Q: What does r²SCAN give for Re at an interstitial site (Re_i) in c-silicon (in its lowest form at each charge)?
A: The relaxation volume (charge +1, Fermi level at the valence band top) is 1.8 Å³, the relaxation volume (charge +1, Fermi level at the conduction band bottom) is -1.0 Å³, the slope of the formation energy with tensile biaxial strain in the (001) plane (charge +1, Fermi level at the valence band top) is -14 meV/% and the slope of the formation energy with tensile strain under uniaxial stress along [110] (charge +1, Fermi level at the valence band top) is -7 meV/%.

Q: What does HSE give for F at an interstitial site (F_i) in germanium-I (in its lowest form at each charge)?
A: The relaxation volume (charge -1, Fermi level at the valence band top) is 6.2 Å³, the relaxation volume (charge -1, Fermi level at the conduction band bottom) is -2.0 Å³, the slope of the formation energy with tensile biaxial strain in the (001) plane (charge -1, Fermi level at the valence band top) is -37 meV/% and the slope of the formation energy with tensile strain under uniaxial stress along [110] (charge -1, Fermi level at the valence band top) is -18 meV/%.